Calculations on an O vacancy near the interface of HfO2 on Si(001) (1.0 Å into the amorphous HfO2 from interface 2, the lower (001) face of Si against HfO2, total charge 0, reaction: the O vacancy + H2 → 2 H on its cations) with HISS + transition-state theory with a kT/h prefactor (remark: one path at one site in one model; the H2 is bound to the site; may include a change elsewhere in the stack; not checked against measurements) yield a log10(k_rev/s⁻¹) with zero-point energy correction at 125 °C of -5.3 and a log10(k_rev/s⁻¹) with zero-point energy correction at 400 °C of 2.4.